Calculated properties

Task: estimate the HSE06 result for interstitial C near the interface of HfO2/SiO2 on Si(001) (model 2) (0.1 Å into the amorphous SiO2 from interface 3, the second interface of SiO2 with HfO2, bonded to 2 O + 1 Si at charge +2, bonded to 1 Hf + 1 O + 1 Si at charge -1) (remark: one site in one model; includes a wider rearrangement of the stack; this method missed its lab check).
Answer: vertical charge transition level above the Si VBM (charge -1 → 0) -0.05 eV, reorganization energy in the final charge state, q = -1 → 0 1.17 eV and mass-weighted structural difference between the equilibrium geometries in charge states 0 and -1 3.8 amu^½ Å